Simulation summary

With transition-state theory on optB88-vdW//r²SCAN+rVV10 (no better than guessing on published processes), we obtain for the initial uptake of HfCl4 after the inhibitor trimethoxy(phenyl)silane (100 Pa; a full layer wherever it stays) on clean W(110) vs. amorphous SiO2 with 4.1 OH/nm² (precursor supplied at 10 Pa) (remark: r2SCAN+rVV10 missed its lab check on sticking probabilities; first steps on ideal surfaces, not a film's selectivity; one patch of a glass that a learned potential made; the slab has a lower form; this approach missed its lab check on selectivity; uptake on W(110) may be too high) a decadic logarithm of the uptake rate ratio r(W(110))/r(SiO2) at 150 °C of 0.0, a decadic logarithm of the uptake rate ratio r(W(110))/r(SiO2) at 250 °C of 0.0 and a decadic logarithm of the uptake rate ratio r(W(110))/r(SiO2) at 350 °C of -0.4.